compound  symmetry  case  functional  a-axis length [Å]  unit-cell edge length c [Å]  volumetric mass density [g/cc]  average nearest-neighbor distance ⟨d_NN⟩ [Å]  d_min(S–first shell) [Å]  longest S bond length in the first coordination shell [Å]
ordered In0.75Ga0.25Se0.75S0.25  P3m1  -2.4% biaxial strain in the (0001) plane  PBE+D3(BJ)  3.825  16.55  5.412  2.561  2.522  2.522